First-principles data

Crystal & Symmetry & Case & Functional & Remark & Result \\
\hline
gaseous Rh(acac)(C2H4)2 & - & name: (acetylacetonato)bis(ethylene)rhodium & binary-encounter-Bethe (BEB) theory on Hartree-Fock orbitals with an ωB97M-V threshold & not checked against measurements & σ_ion (total, electron impact, 8 eV) 0.0929 Å² \\
WC & P-6m2 & random substitution of carbon by fluorine, 2.9 defects per 100 lattice sites, i.e. 6% of the C sublattice, static lattice, directionally averaged & LDA + Kubo-Greenwood on PBEsol geometries & over 15% unsure, as the sampled cells differ; the extrapolation to zero broadening is over 20% unsure & residual resistivity ρ0 40.4 μΩ·cm; concentration-normalised residual resistivity of the defects 14 μΩ cm per % of sites \\
Si–H bond oxidation in SiH2(OH)-H by aqueous HO2⁻ & - & 3 extra explicit H2O, [etchant] = 1 M, multistep oxidation pathway & r2SCAN-D4/SMD//B3LYP-D4 & this method missed its lab check & ΔG‡ at 25 °C (maximum rise in G from the reactants or any prior minimum) 30.9 kJ/mol; log10 of the per-bond transition state theory rate in s⁻¹ at 25 °C in 1 M etchant 7.4 \\
Ga-site As in free-standing GaSe single layer & - & - & r2SCAN+rVV10+SOC & such values missed their lab check & acceptor ionization energy (0/-1) 2.03 eV; (0/-1) acceptor level below the conduction band 0.54 eV; position of the 0/-1 defect transition level relative to E_vac -4.03 eV \\
rutile SnO2 & P42/mnm & In on Sn's site next to In on Sn's site, charge +1, spin 3/2, about C1 symmetry, nucleus: In with 6 O at 2.07 to 2.30 Å, part of the defect, 2.29 Å from the atom with the most spin & HSE06 & a lower, rearranged state exists; a state with opposed spins is lower; the ground state is unsure & NQCC of ¹¹⁵In 219 MHz; nuclear quadrupole coupling asymmetry η 0.03; N↑ − N↓ in the atom's Voronoi cell -0.009 electrons; local s-channel spin population (PAW-sphere projection) -0.004 electrons; net p-electron spin within the atom's projector augmented-wave sphere -0.008 electrons; d-projected spin magnetization within the atom's PAW sphere -0.002 electrons \\
layered hexagonal (held flat) Al0.75Sc0.25N with Zn on 8.33% of the cation sites and Hf on 8.33% of the cation sites & - & stress-free, one quasi-random Al28Sc12Hf4Zn4N48 cell & HSE06 on r2SCAN+rVV10 geometries & this method missed its lab check & calculated E_gap (counting any defect levels) 2.58 eV \\
bare Pt(111) slab & - & surface Pt atom (bonded to 9 Pt, and to Hf of the adsorbate; 0.1 Å above the adsorbate-free surface's top heavy atom; one of 2 alike) beside intact adsorbed Hf(NMe2)4, θ = 0.94 nm⁻² & RPBE ΔSCF on r2SCAN+rVV10 geometries & its lab check passed, but had no case like this & binding energy of the Pt 4f7/2 photoemission line (zero at the Fermi level, calibrated using one measured line) 70.97 eV; XPS chemical shift of Pt 4f7/2 from the substrate component -0.09 eV \\
(111)-oriented BaF2 surface & - & reaction Ba* + 2 F* + 2 CH4(g) → Ba vacancy + Ba(CH3)2(g) + 2 HF(g) at a top Ba atom (originally bonded to 7 F), 1.48 nm² slab cell & RPBE//r2SCAN+rVV10 & r2SCAN+rVV10 missed its lab check on which materials etch & energy of the overall reaction per atom removed 9.91 eV \\
CoSi2 & Fm-3m & random substitution of cobalt by copper, c = 12.1/100 per lattice site, or 36% relative to Co sites only & PBEsol & - & typical nearest-neighbour Cu–Cu separation 3.79 Å; typical shortest Cu–Co distance for each Cu atom 3.78 Å; typical shortest Cu–Si distance for each Cu atom 2.34 Å; typical nearest-neighbour Co–Co separation 3.79 Å; typical shortest Co–Si distance for each Co atom 2.27 Å; typical nearest-neighbour Si–Si separation 2.61 Å \\
Ru2Al3 & I4/mmm & Li_Ru & optB86b-vdW on r2SCAN geometries & not checked against measurements & dissolution energy of Li with elemental bulk Li and Ru as reference states 1.41 eV \\
amorphous In-Ga mixed oxide with a molar In-to-Ga ratio of 1:5 & - & O atom (bonded to 3 Ga; 3.28 Å from the defect) at interstitial H (charge +1; as a hydroxyl; nearest metals Ga at 2.5 Å, Ga at 2.6 Å, In at 2.7 Å, Ga at 3.2 Å and Ga at 3.4 Å) & r2SCAN & not checked against measurements; a learned potential made the glass; includes a lasting rearrangement of the glass; without the cell's charged background, about 0.2 eV higher per unit of positive charge; with the core hole its sign may differ & initial-state oxygen 1s core-electron binding energy minus its mean value in the film without defects -0.22 eV; initial-state oxygen 1s core-electron binding energy minus that of the same atom without the defect -0.16 eV \\
amorphous Ga-Zn mixed oxide with a molar Ga-to-Zn ratio of 2:1 & - & Ga atom (bonded to 4 O; 3.96 Å from the defect) at an O vacancy with two H 3.4 and 5.8 Å away (charge +2; as one H on metal and a hydroxyl; the missing O was bonded to 2 Ga and 1 Zn; the metals nearest to the vacant site are Ga at 1.7 Å, Ga at 2.0 Å, Zn at 2.2 Å, Ga at 3.3 Å and Zn at 3.4 Å) & LAK on r2SCAN geometries & such values missed their lab check; a learned potential made the glass; includes a lasting rearrangement of the glass & ⁷¹Ga quadrupole coupling C_Q (eQV_zz/h) -21.1 MHz \\
bare molybdenum (110) substrate & - & band of the Si-H stretch of SiH bonded to four Mo (one mode per cell) at the reacting site after the step SiH2Cl* → SiH2* + Cl* (earlier: SiH2Cl2 dissociates at its bond to Cl), 1.1 nm² per periodic cell & PBEsol & such values missed their lab check in r2SCAN+rVV10; the product may have lower forms & harmonic frequency 2113 cm-1 \\
hydroxyl-terminated hexagonal La2O3(0001) with a surface OH density of 10.0 nm⁻² & - & C atom (in C6H19N3OTa; bonded to 3 H and N; one of 6 alike) of the adsorbed product of the step O-Ta(NMe2)4* + H2O → O-Ta(NMe2)3(OH)* + HNMe2 (earlier: Ta(NMe2)5 binds at O-H and loses NMe2 as HNMe2), θ = 0.83 nm⁻² & HSE06 ΔSCF on r2SCAN+rVV10 geometries & its lab check passed, but had no case like this; one of several forms of this termination; the surface is metastable, as it has a lower form; the product may have lower forms; a little less sure, as it converged slowly & C 1s binding energy (referenced to the vacuum level of the adsorbate-free surface, calibrated to one measured line) 289.22 eV \\
decomposition of Si3H8* to SiH3SiHSiH3* + H* on Ru/Si-terminated RuSi(110) in the CsCl structure type, preloaded with 12.3 O/nm² & - & slab cell with a surface area of 0.97 nm² & optB88-vdW//rev-vdW-DF2 & the same calculation in rev-vdW-DF2 missed its lab check on clean surfaces' barriers; the layer has a lower arrangement that the search missed; the barrier may be too high, as the path starts above the reactants' lowest state; the surface itself rearranges; counts from the reactant's rearranged layer; the top may be too high, as its layer is in a higher form than the reactant's; the search may have missed a lower arrangement of the layer; may include a further rebuilding of the surface; a lower path, on which other bonds change too, may exist; the clean surface was searched harder than the layer; it binds differently on the clean surface & change in apparent activation energy relative to the clean surface, both measured from the gas phase 2.87 eV \\
OH-terminated anatase TiO2(001) with 4.7 terminal OH groups per nm² & - & reaction O-Ti(NMe2)3* → O-Ti(NMe2)(NMeCH2)* + HNMe2 (hydrogen transfer between ligands; following O-H* + Ti(NMe2)4 → O-Ti(NMe2)3* + HNMe2; the grafted Ti is bonded to one O of the surface), in-plane supercell area 1.28 nm² & RPBE//r2SCAN+rVV10 & not checked against measurements; the path ends above the lowest product, and the step's own rise may be far lower; the starting surface has a lower form & overall activation energy, largest rise from any state to a later one, with desorption included 1.62 eV \\